First-principles data

With r2SCAN+rVV10//rev-vdW-DF2, we obtain for O adatom on Ir(111) already carrying 7.8 Cl atoms/nm² (slab area 1.03 × 10⁻¹⁴ cm² per cell) (remark: the same calculation in rev-vdW-DF2 missed its lab check on clean surfaces; the layer rearranges into a higher form than its reference, and a lower one may exist; the search may have missed a lower arrangement of the layer) a formation energy (against H2O(g) and H2(g)) of 1.33 eV and a change in adsorption energy from the clean surface (positive if weaker) of 0.91 eV.
With HSE06-D3(BJ)//r2SCAN+rVV10, we obtain for the reaction Sc(SCH3)2* + F* → Sc vacancy + ScF(SCH3)2(g) at a top Sc atom (originally bonded to 5 F) on ScF3(100) at its fivefold site (1.62 nm² cell) (remark: not checked against measurements; a state may be metastable; includes a rearrangement of the surface; the vacancy's form may be peculiar to r2SCAN+rVV10) a desorption energy of the etch product of 6.27 eV.